WRu in Pmma; PBEsol+DMFT; largest paramagnetic-state d-shell local moment at long times 0.058 Bohr magnetons; highest instantaneous on-site magnetic moment of the d electrons 1.520 Bohr magnetons; quasiparticle mass renormalization 1.071
Li4MnVAs3O12 in P1; HSE06; largest atomic spin magnetic moment 4.591 Bohr magnetons
CaBaGeS₄ in No. 11; PBEsol; formation energy -1.46 eV/atom
Rh$_{3}$Te$_{4}$ in No. 12; PBEsol; mean atomic volume 21.4 A^3/atom
Co8Al in I4/mmm; PBEsol; DOS within ~0.2 eV of E$_{F}$ 0.997 states/eV per atom; spin polarisation near the Fermi level -59.23 %; largest atomic spin magnetic moment 1.442 Bohr magnetons
SrSbVO$_{5}$ in No. 2, -3% biaxial strain in the (100) plane; GLLB-SC; calculated E$_{g}$^dir 3.317 eV
TaW$_{5}$ in No. 12; LDA; mean atomic volume 15.7 A^3/atom
BaSrO$_{2}$ in No. 187, -1% uniaxial strain along [11-20]; PBEsol; softest optical mode frequency at q = 0 (negative if unstable) 98.60 cm^-1; direction-averaged optical dielectric constant 4.378; mean long-wavelength refractive index 2.092
ScCr2B6 in P6/mmm; HSE06; bulk modulus B$_{0}$ 213 GPa
Nb$_{2}$TaMo in No. 225; BLYP; mean atomic volume 18.1 A^3/atom
Heusler TiFe$_{2}$Ga, +1.5% biaxial strain in the (001) plane; MS1; mean carrier speed at the Fermi energy 2.246 10⁵ m/s; spin polarisation near the Fermi level -75.73 %; largest atomic spin magnetic moment 0.707 Bohr magnetons
calcium dihydride (CaH$_{2}$) in No. 225, -0.5% biaxial strain in the (001) plane; mBEEF; calculated electronic band gap 1.22 eV